First-principles data

[HSE06@PBE] AlGaSb2 (P3m1), uniaxial strain ∥ [1-100]: +0.5%: calculated bandgap energy = 0.79 eV
[PBE] LaSc2AlO6 (R32): electron effective mass = 0.60 m₀